formula; space group; case; method; surface energy [J m-2]
VZn6; R-3; (3-1-21) surface; r2SCAN+rVV10; 1.1